Mn7O8 [Fm-3m], ion: Li, by: interstitial, directions: 1 by r2SCAN+U (on a learned potential's structures, which DFT didn't relax again where its forces were small, with any size correction from that potential's own relaxations) (remark: here with no correction for the supercell's size) → lithium interstitial migration energy along the most favorable pathway 3.13 eV